Computed values

orthorhombic zirconium disilicide (ZrSi$_{2}$) [Cmcm, orthorhombic], free-standing [100] nanowire (d = 0.83 nm), 12 atoms/cell, cell formula Zr$_{4}$Si$_{8}$ by DFT (r2SCAN) (remark: partly reconstructed from the ideal cut) → mean change in bond length after relaxation, relative to the as-cut structure 3.3 %, maximum transverse internuclear separation d$_{max}$ in the wire 7.5 Å